Relaxed structures from a DFT study of an O vacancy near the interface of HfO2 on Ga-terminated GaAs(001)

They can include metastable forms and reference structures, such as a clean host or a free molecule. Learned potentials proposed many of the starting structures, and made any amorphous part.

A reaction's end (As40Ga48H4Hf38O86), relaxed in HSE06:
216
Lattice="11.3358 0 0 0 11.3358 0 0.2078 -0.655 27.7449" pbc="T T T"
Ga 8.303 0.386 0.234
Ga 5.504 8.334 0.239
Ga 3.37 10.89 0.21
Ga 5.92 2.715 0.449
Ga 11.057 3.072 0.369
Ga 2.504 5.564 0.464
Ga 0.404 8.192 0.574
Ga 8.691 5.606 0.781
As 7.189 9.804 1.541
As 4.351 1.312 1.669
As 9.937 1.398 1.756
As 4.206 6.907 1.762
As 1.675 9.858 1.766
As 1.339 4.088 1.909
As 7.157 4.184 1.955
As 10.131 7.073 2.017
Ga 0.133 -0.051 3.097
Ga 5.807 11.207 3.086
Ga 2.928 2.694 3.17
Ga 5.702 5.636 3.243
Ga 8.595 8.562 3.183
Ga 8.594 2.752 3.302
Ga 2.917 8.379 3.256
Ga 0.107 5.588 3.409
As 1.507 1.32 4.606
As 7.161 1.294 4.619
As 4.317 4.159 4.617
As 7.176 7.073 4.591
As 4.371 9.845 4.585
As 10.056 9.919 4.6
As 9.98 4.17 4.731
As 1.546 7.017 4.743
Ga 2.939 -0.095 6.028
Ga 5.768 2.755 6.029
Ga 5.773 8.459 6.038
Ga 8.622 -0.048 6.052
Ga 0.111 2.744 6.063
Ga 2.965 5.583 6.102
Ga 8.55 5.636 6.069
Ga 0.096 8.478 6.067
As 4.358 1.339 7.441
As 7.19 9.869 7.45
As 10.032 1.353 7.495
As 1.521 4.166 7.464
As 7.162 4.187 7.496
As 4.381 7.033 7.487
As 9.99 7.062 7.455
As 1.531 9.863 7.513
Ga 0.09 5.619 8.82
Ga 5.783 -0.056 8.88
Ga 0.103 -0.05 8.938
Ga 2.972 2.774 8.855
Ga 8.616 2.769 8.915
Ga 5.773 5.633 8.936
Ga 2.964 8.434 8.934
Ga 8.577 8.467 8.887
As 7.197 1.327 10.329
As 1.584 1.39 10.29
As 4.335 4.198 10.312
As 10.033 4.249 10.284
As 1.515 6.959 10.276
As 7.184 7.083 10.348
As 4.418 9.862 10.345
As 9.957 9.879 10.32
Ga 0.225 2.899 11.642
Ga 11.384 8.384 11.603
Ga 2.983 -0.037 11.714
Ga 5.776 2.781 11.686
Ga 8.608 5.652 11.716
Ga 2.917 5.583 11.779
Ga 8.554 -0.089 11.855
Ga 5.827 8.496 11.863
As 10.12 1.514 12.941
As 1.498 9.781 12.918
As 7.148 4.269 13.104
As 4.327 7.051 13.146
As 4.405 1.391 13.154
As 10 7.043 13.165
As 1.531 4.185 13.299
As 7.203 9.81 13.468
Ga 11.159 -0.314 14.086
Ga 8.587 2.762 14.314
Ga 5.544 5.457 14.523
Ga 2.749 8.367 14.468
H 9.781 10.31 14.542
Ga 3.24 2.954 14.637
Ga 0.284 5.909 14.573
Ga 6.056 0.362 14.653
O 7.638 1.307 14.889
Ga 8.751 8.311 14.873
O 1.554 7.131 15.228
O 4.259 4.337 15.315
H 3.389 9.298 15.526
O 0.541 -0.198 15.771
O 8.887 3.267 16.07
O 10.185 8.598 16.127
O 3.048 2.029 16.175
H 9.751 1.014 16.319
O 5.927 5.89 16.267
O 8.034 7.414 16.345
O 5.803 0.902 16.414
O 11.076 5.608 16.353
O 5.514 9.012 16.786
Hf 1.603 0.908 17.026
Hf 7.879 1.404 16.99
Hf 10.179 10.51 16.956
O 3.285 -0.224 17.126
O 0.715 2.773 17.172
O 3.625 7.114 17.204
Hf 10.358 3.877 17.295
Hf 4.291 5.073 17.323
Hf 1.614 6.884 17.271
O 8.284 10.872 17.32
Hf 6.321 7.437 17.532
O 2.252 5.014 17.692
Hf 9.654 7.42 17.769
O 1.798 8.882 17.763
Hf 3.86 9.343 17.828
Hf 4.551 1.314 17.918
O 11.315 0.32 18.229
O 9.272 5.376 18.335
O 4.068 3.335 18.353
O 6.533 1.896 18.633
O 9.147 2.343 18.572
O 10.316 9.225 18.6
O 0.16 7.053 18.709
O 5.369 5.922 18.791
Hf 1.94 3.456 18.936
O 7.924 7.8 18.869
O 2.431 1.443 18.981
O 4.888 -0.324 19.066
O 11.229 3.868 19.218
O 5.02 8.37 19.346
Hf 0.838 9.001 19.575
Hf 10.571 1.201 19.884
O 2.511 7.214 19.989
O 2.675 10.044 20.059
Hf 9.585 4.736 20.204
Hf 7.618 2.124 20.28
O 8.816 0.481 20.442
Hf 4.502 6.698 20.537
O 2.245 4.555 20.621
O 0.194 10.777 20.663
O 7.684 4.117 20.83
Hf 7.887 8.051 20.822
Hf 4.82 9.928 20.776
O 0.806 1.925 21.046
Hf 2.264 0.413 21.142
O 9.718 2.78 21.113
O 9.225 6.55 21.13
O 5.015 4.731 21.34
O 6.735 9.688 21.276
O 6.432 6.788 21.357
O 0.454 8.201 21.438
O 11.129 5.128 21.545
Hf 1.436 6.402 21.499
O 9.22 9.391 21.589
O 3.46 2.175 21.738
O 6.707 1.16 21.797
O 4.344 8.314 21.943
O 4.139 -0.078 22.086
Hf 8.042 -0.383 22.246
Hf 3.378 4.057 22.268
Hf 6.669 4.951 22.444
O 3.207 6.21 22.436
Hf 11.261 3.169 22.455
Hf 11.05 9.855 22.596
O 1.598 10.729 22.755
Hf 10.006 6.331 23.103
O 9.872 0.162 23.158
O 1.623 3.915 23.267
Hf 4.703 1.444 23.376
O 7.954 6.254 23.36
O 0.66 6.475 23.528
O 6.351 3.046 23.577
O 9.904 4.265 23.554
O 10.078 8.341 23.717
Hf 4.13 7.636 23.855
O 0.319 1.981 24.011
O 5.552 5.628 24.064
O 7.607 10.272 24.056
O 3.898 3.391 24.218
O 4.332 9.782 24.402
O 2.967 1.098 24.486
O 6 7.993 24.585
O 2.295 8.299 24.559
Hf 2.393 10.383 24.706
O 11.483 10.229 24.774
O 5.876 0.722 24.857
Hf 10.535 0.714 25.122
Hf 1.905 2.911 25.094
O 3.325 6.125 25.224
O 9.126 2.17 25.298
Hf 7.112 2.361 25.338
O 9.61 6.3 25.293
Hf 7.374 6.538 25.302
Hf 6.14 9.862 25.279
Hf 1.38 6.565 25.423
O 7.748 4.402 25.53
Hf 9.834 4.26 25.578
O 0.593 4.58 25.592
Hf 9.886 8.8 25.623
Hf 4.731 4.701 25.698
O 7.972 8.365 26.111
O 0.498 1.805 26.451
O 9.554 10.684 26.46
O 11.407 7.925 26.555
O 2.481 10.642 26.62
O 5.72 3.08 26.655
O 3.074 3.888 26.668
O 5.837 6.244 26.71
O 7.315 0.965 27.227
O 5.077 9.283 27.178
H 8.236 5.939 27.495
O 1.767 6.326 27.524
O 10.023 3.749 27.585

A reaction's end (As40Ga48H2Hf38O86), relaxed in HSE06:
214
Lattice="11.3358 0 0 0 11.3358 0 0.2078 -0.655 27.7449" pbc="T T T"
Ga 8.305 0.367 0.24
Ga 5.516 8.308 0.239
Ga 3.379 10.861 0.222
Ga 5.922 2.692 0.442
Ga 11.066 3.051 0.375
Ga 2.521 5.535 0.459
Ga 0.414 8.155 0.582
Ga 8.695 5.581 0.777
As 7.195 9.779 1.538
As 4.357 1.288 1.667
As 9.942 1.372 1.755
As 4.214 6.878 1.755
As 1.679 9.825 1.769
As 1.35 4.062 1.905
As 7.161 4.156 1.948
As 10.133 7.043 2.018
Ga 0.128 11.247 3.097
Ga 5.808 11.177 3.083
Ga 2.929 2.662 3.168
Ga 5.702 5.604 3.238
Ga 8.594 8.532 3.179
Ga 8.593 2.72 3.298
Ga 2.919 8.342 3.254
Ga 0.109 5.553 3.404
As 1.5 1.286 4.593
As 7.157 1.263 4.612
As 4.314 4.129 4.611
As 7.173 7.043 4.58
As 4.368 9.812 4.576
As 10.048 9.883 4.602
As 9.98 4.135 4.722
As 1.546 6.98 4.736
Ga 2.924 -0.134 6.013
Ga 5.761 2.721 6.022
Ga 5.765 8.424 6.028
Ga 8.61 -0.081 6.051
Ga 0.104 2.703 6.054
Ga 2.957 5.546 6.101
Ga 8.543 5.6 6.053
Ga 0.085 8.428 6.061
As 4.338 1.303 7.419
As 9.988 6.999 7.449
As 7.173 9.834 7.442
As 10.02 1.321 7.488
As 1.514 4.119 7.456
As 7.154 4.159 7.479
As 4.373 7.002 7.477
As 1.51 9.826 7.491
Ga 0.073 5.54 8.831
Ga 0.079 -0.1 8.926
Ga 5.746 -0.09 8.862
Ga 2.96 2.727 8.851
Ga 8.607 2.75 8.902
Ga 5.764 5.597 8.924
Ga 2.94 8.402 8.911
Ga 8.572 8.421 8.855
As 1.503 6.91 10.242
As 1.561 1.337 10.275
As 7.165 1.315 10.281
As 4.328 4.154 10.297
As 10.03 4.173 10.329
As 7.184 7.045 10.32
As 4.359 9.849 10.328
As 9.936 9.823 10.295
Ga 11.372 8.315 11.575
Ga 2.923 -0.066 11.745
Ga 5.771 2.75 11.685
Ga 0.194 2.757 11.697
Ga 2.884 5.526 11.744
Ga 8.62 5.646 11.717
Ga 8.484 -0.127 11.774
Ga 5.804 8.482 11.781
As 1.427 9.731 12.925
As 10.112 1.276 12.984
As 4.339 7.008 13.047
As 7.182 4.237 13.098
As 4.365 1.4 13.159
As 9.966 7.063 13.176
As 1.502 4.133 13.282
As 7.118 9.834 13.371
Ga 8.608 2.651 14.226
Ga 10.869 10.59 14.191
Ga 2.767 8.308 14.363
Ga 5.597 5.505 14.468
Ga 0.246 5.869 14.519
Ga 5.995 0.34 14.647
Ga 3.27 3.023 14.639
Ga 8.963 8.757 14.737
O 7.547 1.327 14.896
O 1.646 6.978 15.084
O 4.323 4.405 15.313
H 3.359 9.248 15.452
O 0.438 -0.191 15.759
O 9.007 3 16.044
O 3.097 2.044 16.154
O 5.986 6.106 16.175
O 11.024 5.52 16.297
O 8.298 7.916 16.352
O 5.804 0.84 16.456
O 10.923 8.229 16.468
O 5.525 9.132 16.814
O 8.75 -0.209 17.043
Hf 1.612 0.928 16.961
Hf 7.801 1.466 16.981
O 3.277 -0.205 17.123
O 0.741 2.785 17.076
Hf 1.465 7.043 17.134
Hf 10.474 10.197 17.086
O 3.515 7.272 17.181
Hf 10.382 3.834 17.271
Hf 4.262 5.269 17.255
Hf 6.45 7.595 17.455
O 2.22 5.152 17.596
Hf 9.758 7.304 17.836
O 1.733 8.991 17.82
Hf 4.513 1.382 17.916
Hf 3.832 9.361 17.851
O 11.374 0.304 18.216
O 4.077 3.479 18.25
O 9.258 5.308 18.314
O 6.531 1.941 18.616
O 9.151 2.313 18.553
O 5.382 6.07 18.705
Hf 1.988 3.561 18.813
O 0.229 6.947 18.818
O 10.312 9.133 18.792
O 2.45 1.544 18.89
O 7.954 7.765 18.88
O 4.869 -0.212 19.119
O 11.254 3.822 19.177
O 5.022 8.447 19.351
Hf 0.927 8.932 19.697
Hf 10.604 1.157 19.88
O 2.53 7.315 20.085
O 2.716 10.061 20.089
Hf 9.62 4.695 20.196
Hf 7.651 2.11 20.272
O 8.84 0.448 20.419
Hf 4.535 6.747 20.524
O 2.287 4.572 20.565
O 0.23 10.735 20.682
O 7.713 4.096 20.829
Hf 7.936 8.036 20.823
Hf 4.871 9.974 20.785
O 0.805 1.866 21.08
O 9.737 2.746 21.088
O 9.26 6.516 21.113
Hf 2.282 0.399 21.19
O 6.787 9.689 21.238
O 5.04 4.747 21.302
O 6.461 6.79 21.341
O 11.155 5.08 21.535
Hf 1.458 6.365 21.52
O 0.449 8.151 21.537
O 9.248 9.374 21.633
O 3.492 2.155 21.717
O 6.739 1.146 21.777
O 4.402 8.33 21.951
O 4.154 -0.092 22.143
Hf 3.405 4.042 22.218
Hf 8.071 -0.392 22.253
Hf 6.686 4.95 22.428
O 3.239 6.198 22.439
Hf 11.27 3.134 22.459
Hf 11.06 9.839 22.636
O 1.614 10.722 22.782
Hf 10.032 6.312 23.099
O 9.89 0.16 23.17
O 1.647 3.885 23.22
O 7.977 6.247 23.345
Hf 4.713 1.447 23.4
O 9.912 4.245 23.546
O 0.682 6.417 23.539
O 6.365 3.031 23.571
O 10.102 8.315 23.747
Hf 4.15 7.63 23.851
O 0.336 1.971 24.027
O 7.611 10.257 24.049
O 5.578 5.615 24.054
O 3.909 3.395 24.193
O 4.346 9.759 24.431
O 2.983 1.093 24.503
O 2.299 8.285 24.548
O 6.021 7.978 24.583
Hf 2.415 10.367 24.726
O 11.495 10.215 24.791
O 5.893 0.708 24.857
Hf 10.556 0.703 25.148
Hf 1.925 2.911 25.082
O 3.35 6.123 25.23
O 9.142 2.154 25.302
Hf 7.13 2.348 25.335
O 9.624 6.275 25.291
Hf 7.394 6.519 25.294
Hf 6.161 9.841 25.291
Hf 1.402 6.554 25.428
O 7.765 4.384 25.522
Hf 9.853 4.241 25.574
O 0.615 4.558 25.579
Hf 9.902 8.782 25.645
Hf 4.751 4.69 25.689
O 7.985 8.348 26.112
O 0.514 1.788 26.459
O 9.561 10.668 26.466
O 5.732 3.064 26.646
O 11.426 7.901 26.563
O 2.486 10.62 26.635
O 3.094 3.871 26.654
O 5.856 6.224 26.701
O 7.32 0.942 27.221
O 5.085 9.257 27.182
H 8.243 5.915 27.491
O 1.774 6.292 27.523
O 10.036 3.731 27.58
